Calculated properties

Task: estimate the binary-encounter-Bethe (BEB) theory on Hartree-Fock orbitals with an ωB97M-V threshold result for gaseous WH2Cl3 (name: trichlorodihydridotungsten) (remark: not checked against measurements; Hartree-Fock's electronic state may differ from DFT's; a structure keeps a stray imaginary mode).
Answer: 70 eV total electron ionisation (EI) cross-section 14.1 Å², 100 eV total electron ionisation (EI) cross-section 13.6 Å², 200 eV total electron ionisation (EI) cross-section 10.7 Å², 500 eV total electron ionisation (EI) cross-section 6.19 Å² and 1000 eV total electron ionisation (EI) cross-section 3.73 Å²

Q: What does binary-encounter-Bethe (BEB) theory on Hartree-Fock orbitals with an ωB97M-V threshold give for gaseous GeMe(NH2) (name: amido(methyl)germanium) (remark: not checked against measurements)?
A: The 70 eV total electron ionisation (EI) cross-section is 9.33 Å², the 100 eV total electron ionisation (EI) cross-section is 8.86 Å², the 200 eV total electron ionisation (EI) cross-section is 6.79 Å², the 500 eV total electron ionisation (EI) cross-section is 3.88 Å² and the 1000 eV total electron ionisation (EI) cross-section is 2.32 Å².

Q: What does binary-encounter-Bethe (BEB) theory on Hartree-Fock orbitals with an ωB97M-V threshold give for gaseous CF2Br (name: bromodifluoromethyl radical) (remark: not checked against measurements)?
A: The 70 eV total electron ionisation (EI) cross-section is 6.76 Å², the 100 eV total electron ionisation (EI) cross-section is 6.85 Å², the 200 eV total electron ionisation (EI) cross-section is 5.80 Å², the 500 eV total electron ionisation (EI) cross-section is 3.61 Å² and the 1000 eV total electron ionisation (EI) cross-section is 2.24 Å².

Task: estimate the binary-encounter-Bethe (BEB) theory on Hartree-Fock orbitals with an ωB97M-V threshold result for gaseous RuH2(CO)3 (name: tricarbonyldihydridoruthenium) (remark: not checked against measurements; Hartree-Fock's electronic state may differ from DFT's).
Answer: 70 eV total electron ionisation (EI) cross-section 13.2 Å², 100 eV total electron ionisation (EI) cross-section 13.4 Å², 200 eV total electron ionisation (EI) cross-section 11.4 Å², 500 eV total electron ionisation (EI) cross-section 7.04 Å² and 1000 eV total electron ionisation (EI) cross-section 4.37 Å²